Calculated properties

Task: estimate the Tersoff (force field) result for ST12 Ge.
Answer: bulk elastic modulus 33 GPa
In the lab, it shows a bulk modulus of 76 GPa (Ge-III, st12, pressure derivative fixed at 5, compression).

Task: estimate the MACE-MPA-0 (machine-learned potential) result for Co2Ga2Ge (space group P-3m1, no. 164).
Answer: bulk elastic modulus 137 GPa